Calculated properties

We ran ωB97M-V with measured sublimation enthalpies on Co(CH$_{2}$CHCH$_{2}$)(CO)$_{3}$(g) + 3 HCOOH(g) → Co(s) + 9 CO(g) + (11/2) H$_{2}$(g) (remark: this method missed its lab check) and found that its ΔH$_{r}$ at 298 K is 4.60 eV. We ran ωB97M(2) with measured sublimation enthalpies on the reaction Pt(CH2CHCH2)2(g) → Pt(s) + 7/4 CH2CCH2(g) + 3/4 CH4(g) (remark: the same calculation in ωB97M-V missed its lab check) and found that its ΔH$_{r}$ at 298 K is 0.70 eV. When the reaction Ni(tmeda)Cl2(g) + 10/3 SiH2I2(g) → NiSi(s) + tmeda(g) + 5/3 SiI4(g) + 2/3 SiHCl3(g) + 3 H2(g) (tmeda: tetramethylethylenediamine) is calculated with ωB97M-V with measured sublimation enthalpies and rev-vdW-DF2's formation energy of the solid (remark: this method missed its lab check), the ΔH$_{r}$ at 298 K is -1.54 eV. When the reaction Mo(N(CH3)2)4(g) + 2 CH3CH2I(g) → Mo(s) + HN(CH3)2(g) + 2 CH2CHI(g) + 2 C2H6(g) + 2 CH2NH(g) + NH3(g) is calculated with ωB97M(2) with measured sublimation enthalpies (remark: the same calculation in ωB97M-V missed its lab check), the ΔH$_{r}$ at 298 K is 1.31 eV. When the reaction NiCp2(g) + 20 N2O(g) → Ni(s) + 10 CO2(g) + 5 H2(g) + 20 N2(g) is calculated with CCSD(T) with measured sublimation enthalpies, the ΔH$_{r}$ at 298 K is -61.38 eV. When the reaction Rh(Me-amd)(CO)2(g) + 2 H2O(g) → Rh(s) + CH3NC(CH3)NCH2(g) + 2 CO2(g) + 5/2 H2(g) (Me-amd: N,N'-dimethylacetamidinate) is calculated with CCSD(T) with measured sublimation enthalpies, the ΔH$_{r}$ at 298 K is 0.83 eV. We ran ωB97M(2) with measured sublimation enthalpies on the reaction Ir(CH2CHCHCH2)Cp(g) + 4/3 O3(g) → Ir(s) + CpH(g) + 5/6 CH2CHCHCH2(g) + 2/3 CO2(g) + 4/3 O2(g) (remark: the same calculation in ωB97M-V missed its lab check) and found that its ΔH$_{r}$ at 298 K is -4.77 eV.